With PBE0-D3(BJ)//ωB97X-D3(BJ), we obtain for the gas-phase dissociative electron attachment e⁻ + RuMeF → RuMe⁻ + F (remark: not checked against measurements) a thermochemical threshold energy at 0 K of 3.85 eV.